1. amorphous In-Ga oxide (In:Ga = 1:5), O atom (bonded to 1 In and 2 Ga; 2.44 Å from the defect) at interstitial H (charge +1; as a hydroxyl; nearest metals Ga at 2.4 Å, Ga at 2.6 Å, Ga at 2.9 Å, Ga at 2.9 Å and In at 3.1 Å): r2SCAN meta-GGA (remark: not checked against measurements; a learned potential made the glass; includes a lasting rearrangement of the glass; without the cell's charged background, about 0.2 eV higher per unit of positive charge; with the core hole its sign may differ) O 1s binding energy shift without final-state effects, relative to the O average in the defect-free film -0.13 eV, initial-state contribution to the O 1s binding energy shift, referenced to the same atom with no defect present -0.03 eV
2. amorphous In-Ga-O with In:Ga = 3:1, O atom (bonded to 3 In; to 3 In and 1 Ga without the defect; 2.90 Å from the defect) at an O vacancy (charge 0; the missing O was bonded to 4 In; nearest metals In at 1.7 Å, In at 2.3 Å, In at 2.6 Å, In at 2.7 Å and Ga at 2.9 Å): r2SCAN meta-GGA (remark: not checked against measurements; a learned potential made the glass; it may ionize in a larger cell; with the core hole its sign may differ) O 1s binding energy shift without final-state effects, relative to the O average in the defect-free film -0.71 eV, initial-state contribution to the O 1s binding energy shift, referenced to the same atom with no defect present -0.26 eV
3. a-In–Ga–Zn–O with cation ratio In:Ga:Zn = 3:2:1, O atom (bonded to 2 In and 1 Ga; 2.82 Å from the defect) at interstitial H (charge -1; as H on metal; nearest metals Zn at 1.7 Å, In at 1.8 Å, In at 2.6 Å, In at 3.3 Å and Ga at 3.7 Å): r2SCAN meta-GGA (remark: not checked against measurements; a learned potential made the glass; usually not the lowest form at this charge; without the cell's charged background, about 0.2 eV higher per unit of positive charge; with the core hole its sign may differ) O 1s binding energy shift without final-state effects, relative to the O average in the defect-free film -0.64 eV, initial-state contribution to the O 1s binding energy shift, referenced to the same atom with no defect present -0.27 eV
4. low-density amorphous structure of InGaZnO4 at 4.75 grams per cubic centimetre, O atom (bonded to 2 In, 1 Ga and 1 Zn; 2.93 Å from the defect) at an O vacancy with one H 3.0 Å away (charge -1; as H on metal; the missing O was bonded to 2 In and 1 Zn; the metals nearest to the vacant site are In at 1.4 Å, In at 2.4 Å, Zn at 2.6 Å, Ga at 3.1 Å and In at 3.7 Å): r2SCAN meta-GGA (remark: not checked against measurements; a learned potential made the glass; metals trap two of the electrons, and in HSE06 such forms are almost never as stable as charge +1; without the cell's charged background, about 0.2 eV higher per unit of positive charge; with the core hole its sign may differ) O 1s binding energy shift without final-state effects, relative to the O average in the defect-free film -0.18 eV, initial-state contribution to the O 1s binding energy shift, referenced to the same atom with no defect present -0.21 eV
5. amorphous In-Ga-O with In:Ga = 2:1, O atom (neighbours Ga at 1.84 Å (which has 3 O), In at 2.09 Å (5 O), In at 2.13 Å (6 O); 3.39 Å from the defect) at an O vacancy holding one H (charge -1; as H on metal; the missing O was bonded to 2 In and 2 Ga; nearest metals In at 1.9 Å, Ga at 1.9 Å, Ga at 2.1 Å, In at 2.6 Å and Ga at 3.5 Å): r2SCAN meta-GGA (remark: not checked against measurements; a learned potential made the glass; metals trap two of the electrons, and in HSE06 such forms are almost never as stable as charge +1; without the cell's charged background, about 0.2 eV higher per unit of positive charge; with the core hole its sign may differ) O 1s binding energy shift without final-state effects, relative to the O average in the defect-free film -0.12 eV, initial-state contribution to the O 1s binding energy shift, referenced to the same atom with no defect present -0.56 eV
6. amorphous Ga-Zn-O with Ga:Zn = 5:1, O atom (bonded to 3 Ga; 2.35 Å from the defect) at interstitial H (charge -1; as H on metal; nearest metals Zn at 1.7 Å, Ga at 1.7 Å, Ga at 2.6 Å, Ga at 2.6 Å and Ga at 3.3 Å): r2SCAN meta-GGA (remark: not checked against measurements; a learned potential made the glass; usually not the lowest form at this charge; without the cell's charged background, about 0.2 eV higher per unit of positive charge; with the core hole its sign may differ) O 1s binding energy shift without final-state effects, relative to the O average in the defect-free film 0.59 eV, initial-state contribution to the O 1s binding energy shift, referenced to the same atom with no defect present -0.36 eV
7. amorphous In-Ga-Zn oxide (In:Ga:Zn = 3:1:2), O atom (bonded to 1 In, 1 Ga and 1 Zn; 3.88 Å from the defect) at an O vacancy (charge +2; the missing O was bonded to 3 In; nearest metals In at 2.5 Å, In at 2.6 Å, In at 3.0 Å, Zn at 3.2 Å and Zn at 3.4 Å): r2SCAN meta-GGA (remark: not checked against measurements; a learned potential made the glass; without the cell's charged background, about 0.2 eV higher per unit of positive charge; with the core hole its sign may differ) O 1s binding energy shift without final-state effects, relative to the O average in the defect-free film 0.02 eV, initial-state contribution to the O 1s binding energy shift, referenced to the same atom with no defect present -0.19 eV
8. a-In–Ga–Zn–O with cation ratio In:Ga:Zn = 2:1:2, O atom (bonded to 1 In and 2 Zn; 2.90 Å from the defect) at interstitial H (charge -1; as a hydroxyl; nearest metals In at 2.7 Å, Zn at 2.7 Å, Zn at 2.7 Å, Ga at 2.9 Å and Zn at 3.0 Å): r2SCAN meta-GGA (remark: not checked against measurements; a learned potential made the glass; metals trap two of the electrons, and in HSE06 such forms are almost never as stable as charge +1; includes a lasting rearrangement of the glass; without the cell's charged background, about 0.2 eV higher per unit of positive charge; with the core hole its sign may differ) O 1s binding energy shift without final-state effects, relative to the O average in the defect-free film -0.47 eV, initial-state contribution to the O 1s binding energy shift, referenced to the same atom with no defect present -0.71 eV
9. amorphous Ga-Zn-O with Ga:Zn = 1:5, O atom (bonded to 2 Ga and 2 Zn; to 2 Ga and 1 Zn without the defect; 3.63 Å from the defect) at an O vacancy (charge 0; the missing O was bonded to 1 Ga and 3 Zn; nearest metals Ga at 1.6 Å, Zn at 1.7 Å, Zn at 2.6 Å, Zn at 2.8 Å and Ga at 3.2 Å): r2SCAN meta-GGA (remark: not checked against measurements; a learned potential made the glass; with the core hole its sign may differ) O 1s binding energy shift without final-state effects, relative to the O average in the defect-free film 0.81 eV, initial-state contribution to the O 1s binding energy shift, referenced to the same atom with no defect present 0.18 eV
10. amorphous In-Ga-Zn oxide (In:Ga:Zn = 2:3:1), O atom (bonded to 2 Ga and 1 Zn; 3.56 Å from the defect) at an O vacancy holding one H (charge +1; as H on metal; the missing O was bonded to 2 Ga and 1 Zn; nearest metals Ga at 1.7 Å, Zn at 2.2 Å, Ga at 2.2 Å, Zn at 2.8 Å and Ga at 3.2 Å): r2SCAN meta-GGA (remark: not checked against measurements; a learned potential made the glass; includes a lasting rearrangement of the glass; without the cell's charged background, about 0.2 eV higher per unit of positive charge; with the core hole its sign may differ) O 1s binding energy shift without final-state effects, relative to the O average in the defect-free film 0.56 eV, initial-state contribution to the O 1s binding energy shift, referenced to the same atom with no defect present 0.73 eV
11. a-In–Ga–Zn–O with cation ratio In:Ga:Zn = 1:3:6, O atom (bonded to 1 Ga and 3 Zn; 3.73 Å from the defect) at an O vacancy (charge +2; the missing O was bonded to 1 Ga and 3 Zn; nearest metals Zn at 2.2 Å, Ga at 2.3 Å, Zn at 2.5 Å, Zn at 2.6 Å and Ga at 3.1 Å): r2SCAN meta-GGA (remark: not checked against measurements; a learned potential made the glass; includes a lasting rearrangement of the glass; without the cell's charged background, about 0.2 eV higher per unit of positive charge; with the core hole its sign may differ) O 1s binding energy shift without final-state effects, relative to the O average in the defect-free film 0.44 eV, initial-state contribution to the O 1s binding energy shift, referenced to the same atom with no defect present 0.06 eV
12. a-In–Ga–Zn–O with cation ratio In:Ga:Zn = 3:1:1, O atom (neighbours Ga at 1.90 Å (which has 4 O), In at 2.15 Å (5 O), In at 2.32 Å (6 O), In at 2.32 Å (6 O); 2.04 Å from the defect) at an O vacancy (charge +2; the missing O was bonded to 2 In and 1 Ga; nearest metals Ga at 1.8 Å, In at 2.0 Å, In at 2.5 Å, In at 3.4 Å and Zn at 3.5 Å): r2SCAN meta-GGA (remark: not checked against measurements; a learned potential made the glass; includes a lasting rearrangement of the glass; without the cell's charged background, about 0.2 eV higher per unit of positive charge; with the core hole its sign may differ) O 1s binding energy shift without final-state effects, relative to the O average in the defect-free film 0.77 eV, initial-state contribution to the O 1s binding energy shift, referenced to the same atom with no defect present 0.95 eV
13. a-In–Ga–Zn–O with cation ratio In:Ga:Zn = 10:1:1, O atom (bonded to 2 In, 1 Ga and 1 Zn; 3.07 Å from the defect) at an O vacancy holding one H (charge +1; as H on metal; the missing O was bonded to 2 Ga and 1 Zn; nearest metals Ga at 1.8 Å, Zn at 1.9 Å, Ga at 2.8 Å, Ga at 3.2 Å and In at 3.5 Å): r2SCAN meta-GGA (remark: not checked against measurements; a learned potential made the glass; without the cell's charged background, about 0.2 eV higher per unit of positive charge; with the core hole its sign may differ) O 1s binding energy shift without final-state effects, relative to the O average in the defect-free film -0.16 eV, initial-state contribution to the O 1s binding energy shift, referenced to the same atom with no defect present -0.10 eV
14. amorphous In-Ga-O with In:Ga = 1:2, O atom (bonded to 2 In and 1 Ga; to 1 In and 2 Ga without the defect; 2.71 Å from the defect) at interstitial H (charge -1; as a hydroxyl; nearest metals Ga at 2.3 Å, Ga at 2.5 Å, Ga at 2.5 Å, Ga at 2.6 Å and In at 3.0 Å): r2SCAN meta-GGA (remark: not checked against measurements; a learned potential made the glass; metals trap two of the electrons, and in HSE06 such forms are almost never as stable as charge +1; includes a lasting rearrangement of the glass; without the cell's charged background, about 0.2 eV higher per unit of positive charge; with the core hole its sign may differ) O 1s binding energy shift without final-state effects, relative to the O average in the defect-free film -0.38 eV, initial-state contribution to the O 1s binding energy shift, referenced to the same atom with no defect present -0.43 eV
15. amorphous In-Zn oxide (In:Zn = 1:1), O atom (bonded to 1 In and 2 Zn; 3.85 Å from the defect) at an O vacancy with one H 3.6 Å away (charge -1; as H on metal; the missing O was bonded to 1 In and 3 Zn; the metals nearest to the vacant site are In at 2.0 Å, Zn at 2.1 Å, In at 2.4 Å, In at 2.6 Å and Zn at 3.1 Å): r2SCAN meta-GGA (remark: not checked against measurements; a learned potential made the glass; it may ionize in a larger cell; metals trap two of the electrons, and in HSE06 such forms are almost never as stable as charge +1; without the cell's charged background, about 0.2 eV higher per unit of positive charge; with the core hole its sign may differ) O 1s binding energy shift without final-state effects, relative to the O average in the defect-free film -0.41 eV, initial-state contribution to the O 1s binding energy shift, referenced to the same atom with no defect present 0.07 eV
16. amorphous Ga-Zn-O with Ga:Zn = 1:1, O atom (bonded to 2 Ga and 1 Zn; 2.03 Å from the defect) at an O vacancy holding one H (charge +1; as H on metal; the missing O was bonded to 2 Ga and 1 Zn; nearest metals Ga at 1.8 Å, Ga at 1.9 Å, Zn at 2.6 Å, Zn at 2.9 Å and Ga at 3.3 Å): r2SCAN meta-GGA (remark: not checked against measurements; a learned potential made the glass; without the cell's charged background, about 0.2 eV higher per unit of positive charge; with the core hole its sign may differ) O 1s binding energy shift without final-state effects, relative to the O average in the defect-free film 0.21 eV, initial-state contribution to the O 1s binding energy shift, referenced to the same atom with no defect present 0.31 eV
17. amorphous In-Zn-O with In:Zn = 1:3, O atom (bonded to 4 Zn; 3.65 Å from the defect) at an O vacancy holding one H (charge +1; as H on metal; the missing O was bonded to 1 In and 3 Zn; nearest metals In at 1.8 Å, Zn at 2.1 Å, Zn at 2.2 Å, Zn at 2.2 Å and In at 3.3 Å): r2SCAN meta-GGA (remark: not checked against measurements; a learned potential made the glass; without the cell's charged background, about 0.2 eV higher per unit of positive charge; with the core hole its sign may differ) O 1s binding energy shift without final-state effects, relative to the O average in the defect-free film 0.10 eV, initial-state contribution to the O 1s binding energy shift, referenced to the same atom with no defect present 0.07 eV
18. amorphous In-Zn oxide (In:Zn = 1:5), O atom (bonded to 1 In and 3 Zn; 3.64 Å from the defect) at interstitial H (charge -1; as a hydroxyl; nearest metals Zn at 2.4 Å, Zn at 2.5 Å, Zn at 2.7 Å, Zn at 2.8 Å and In at 2.8 Å): r2SCAN meta-GGA (remark: not checked against measurements; a learned potential made the glass; it may ionize in a larger cell; metals trap two of the electrons, and in HSE06 such forms are almost never as stable as charge +1; includes a lasting rearrangement of the glass; without the cell's charged background, about 0.2 eV higher per unit of positive charge; with the core hole its sign may differ) O 1s binding energy shift without final-state effects, relative to the O average in the defect-free film -0.28 eV, initial-state contribution to the O 1s binding energy shift, referenced to the same atom with no defect present 0.13 eV
19. amorphous In-Ga-Zn oxide (In:Ga:Zn = 1:2:1), O atom (bonded to 2 Ga and 1 Zn; 2.35 Å from the defect) at an O vacancy with one H 3.3 Å away (charge -1; as H on metal; the missing O was bonded to 2 Ga and 1 Zn; the metals nearest to the vacant site are In at 1.5 Å, Ga at 1.8 Å, Zn at 2.1 Å, In at 3.2 Å and Ga at 3.3 Å): r2SCAN meta-GGA (remark: not checked against measurements; a learned potential made the glass; metals trap two of the electrons, and in HSE06 such forms are almost never as stable as charge +1; without the cell's charged background, about 0.2 eV higher per unit of positive charge; with the core hole its sign may differ) O 1s binding energy shift without final-state effects, relative to the O average in the defect-free film -0.01 eV, initial-state contribution to the O 1s binding energy shift, referenced to the same atom with no defect present -0.10 eV
20. amorphous Ga-Zn-O with Ga:Zn = 2:1, O atom (bonded to 3 Ga and 1 Zn; 3.81 Å from the defect) at an O vacancy holding two H (charge +2; as one H on metal and a hydroxyl; the missing O was bonded to 2 Ga and 2 Zn; nearest metals Ga at 1.7 Å, Ga at 2.3 Å, Zn at 2.4 Å, Zn at 2.5 Å and Ga at 3.5 Å): r2SCAN meta-GGA (remark: not checked against measurements; a learned potential made the glass; without the cell's charged background, about 0.2 eV higher per unit of positive charge; with the core hole its sign may differ) O 1s binding energy shift without final-state effects, relative to the O average in the defect-free film 0.48 eV, initial-state contribution to the O 1s binding energy shift, referenced to the same atom with no defect present 0.21 eV
21. amorphous In-Zn-O with In:Zn = 2:1, O atom (bonded to 2 In and 2 Zn; 2.77 Å from the defect) at two interstitial H from a split H2 (charge 0; as one H on metal and a hydroxyl; the metals nearest to either H are Zn at 1.8 Å, In at 2.0 Å, Zn at 2.5 Å, In at 2.6 Å and In at 2.6 Å): r2SCAN meta-GGA (remark: not checked against measurements; a learned potential made the glass; with the core hole its sign may differ) O 1s binding energy shift without final-state effects, relative to the O average in the defect-free film 0.30 eV, initial-state contribution to the O 1s binding energy shift, referenced to the same atom with no defect present 0.15 eV
22. amorphous In-Zn oxide (In:Zn = 1:2), O atom (bonded to 2 In and 2 Zn; 2.89 Å from the defect) at an O vacancy holding one H (charge -1; as H on metal; the missing O was bonded to 2 In and 2 Zn; nearest metals Zn at 1.9 Å, In at 2.1 Å, In at 2.3 Å, Zn at 2.7 Å and Zn at 3.2 Å): r2SCAN meta-GGA (remark: not checked against measurements; a learned potential made the glass; it may ionize in a larger cell; metals trap two of the electrons, and in HSE06 such forms are almost never as stable as charge +1; without the cell's charged background, about 0.2 eV higher per unit of positive charge; with the core hole its sign may differ) O 1s binding energy shift without final-state effects, relative to the O average in the defect-free film 0.22 eV, initial-state contribution to the O 1s binding energy shift, referenced to the same atom with no defect present 0.18 eV
23. amorphous In-Ga-O with In:Ga = 1:1, O atom (bonded to 2 In and 1 Ga; 2.71 Å from the defect) at an O vacancy holding one H (charge +1; as H on metal; the missing O was bonded to 3 In and 1 Ga; nearest metals In at 2.0 Å, In at 2.1 Å, Ga at 2.4 Å, In at 2.6 Å and In at 3.8 Å): r2SCAN meta-GGA (remark: not checked against measurements; a learned potential made the glass; without the cell's charged background, about 0.2 eV higher per unit of positive charge; with the core hole its sign may differ) O 1s binding energy shift without final-state effects, relative to the O average in the defect-free film 0.32 eV, initial-state contribution to the O 1s binding energy shift, referenced to the same atom with no defect present 0.18 eV
24. amorphous In-Zn-O with In:Zn = 5:1, O atom (bonded to 4 In; 3.89 Å from the defect) at an O vacancy holding two H (charge 0; as two H on metals; the missing O was bonded to 3 In; nearest metals In at 1.8 Å, In at 2.3 Å, In at 2.4 Å, In at 3.1 Å and In at 3.3 Å): r2SCAN meta-GGA (remark: not checked against measurements; a learned potential made the glass; with the core hole its sign may differ) O 1s binding energy shift without final-state effects, relative to the O average in the defect-free film 0.45 eV, initial-state contribution to the O 1s binding energy shift, referenced to the same atom with no defect present 0.05 eV
25. a-In–Ga–Zn–O with cation ratio In:Ga:Zn = 5:1:6, O atom (bonded to 2 In and 2 Zn; 3.95 Å from the defect) at interstitial H (charge -1; as H on metal; nearest metals In at 1.8 Å, In at 1.9 Å, In at 2.8 Å, Ga at 3.1 Å and In at 3.5 Å): r2SCAN meta-GGA (remark: not checked against measurements; a learned potential made the glass; usually not the lowest form at this charge; includes a lasting rearrangement of the glass; without the cell's charged background, about 0.2 eV higher per unit of positive charge; with the core hole its sign may differ) O 1s binding energy shift without final-state effects, relative to the O average in the defect-free film 0.04 eV, initial-state contribution to the O 1s binding energy shift, referenced to the same atom with no defect present 0.04 eV
26. a-In–Ga–Zn–O with cation ratio In:Ga:Zn = 2:1:3, O atom (bonded to 2 In and 2 Zn; 2.86 Å from the defect) at an O vacancy (charge +2; the missing O was bonded to 2 In and 1 Zn; nearest metals Zn at 2.4 Å, Zn at 2.6 Å, In at 2.7 Å, In at 3.0 Å and In at 3.1 Å): r2SCAN meta-GGA (remark: not checked against measurements; a learned potential made the glass; without the cell's charged background, about 0.2 eV higher per unit of positive charge; with the core hole its sign may differ) O 1s binding energy shift without final-state effects, relative to the O average in the defect-free film 0.59 eV, initial-state contribution to the O 1s binding energy shift, referenced to the same atom with no defect present 0.25 eV
27. a-In–Ga–Zn–O with cation ratio In:Ga:Zn = 4:1:1, O atom (bonded to 2 In, 1 Ga and 1 Zn; 3.67 Å from the defect) at an O vacancy (charge 0; the missing O was bonded to 2 In and 1 Ga; nearest metals Ga at 1.6 Å, In at 1.8 Å, In at 2.5 Å, In at 3.3 Å and In at 3.5 Å): r2SCAN meta-GGA (remark: not checked against measurements; a learned potential made the glass; with the core hole its sign may differ) O 1s binding energy shift without final-state effects, relative to the O average in the defect-free film 0.26 eV, initial-state contribution to the O 1s binding energy shift, referenced to the same atom with no defect present 0.08 eV
28. amorphous Ga-Zn-O with Ga:Zn = 1:2, O atom (of a hydroxyl; neighbours Ga at 1.88 Å (which has 4 O), Zn at 1.96 Å (4 O); H at 0.993 Å; 0.99 Å from the defect) at interstitial H (charge +1; as a hydroxyl; nearest metals Zn at 2.4 Å, Ga at 2.4 Å, Zn at 2.5 Å, Zn at 2.7 Å and Ga at 2.9 Å): r2SCAN meta-GGA (remark: not checked against measurements; a learned potential made the glass; without the cell's charged background, about 0.2 eV higher per unit of positive charge; with the core hole its sign may differ) O 1s binding energy shift without final-state effects, relative to the O average in the defect-free film 0.24 eV, initial-state contribution to the O 1s binding energy shift, referenced to the same atom with no defect present 0.73 eV
29. a-In–Ga–Zn–O with cation ratio In:Ga:Zn = 1:4:1, O atom (bonded to 1 In and 2 Ga; 3.26 Å from the defect) at interstitial H (charge -1; as a hydroxyl; nearest metals Ga at 2.5 Å, Ga at 2.6 Å, In at 2.8 Å, Ga at 2.8 Å and Ga at 3.6 Å): r2SCAN meta-GGA (remark: not checked against measurements; a learned potential made the glass; metals trap two of the electrons, and in HSE06 such forms are almost never as stable as charge +1; without the cell's charged background, about 0.2 eV higher per unit of positive charge; with the core hole its sign may differ) O 1s binding energy shift without final-state effects, relative to the O average in the defect-free film -0.25 eV, initial-state contribution to the O 1s binding energy shift, referenced to the same atom with no defect present -0.01 eV
30. amorphous Ga2O3, O atom (bonded to 4 Ga; to 3 Ga without the defect; 3.25 Å from the defect) at interstitial H (charge -1; as a hydroxyl; nearest metals Ga at 2.4 Å, Ga at 2.5 Å, Ga at 2.7 Å, Ga at 3.3 Å and Ga at 3.3 Å): r2SCAN meta-GGA (remark: not checked against measurements; a learned potential made the glass; metals trap two of the electrons; includes a lasting rearrangement of the glass; without the cell's charged background, about 0.2 eV higher per unit of positive charge; with the core hole its sign may differ) O 1s binding energy shift without final-state effects, relative to the O average in the defect-free film -0.58 eV, initial-state contribution to the O 1s binding energy shift, referenced to the same atom with no defect present -0.48 eV
31. a-In–Ga–Zn–O with cation ratio In:Ga:Zn = 5:1:3, O atom (bonded to 4 In; 3.62 Å from the defect) at interstitial H (charge +1; as a hydroxyl; nearest metals Zn at 2.6 Å, In at 2.6 Å, In at 2.7 Å, In at 2.7 Å and In at 2.8 Å): r2SCAN meta-GGA (remark: not checked against measurements; a learned potential made the glass; without the cell's charged background, about 0.2 eV higher per unit of positive charge; with the core hole its sign may differ) O 1s binding energy shift without final-state effects, relative to the O average in the defect-free film -0.10 eV, initial-state contribution to the O 1s binding energy shift, referenced to the same atom with no defect present 0.25 eV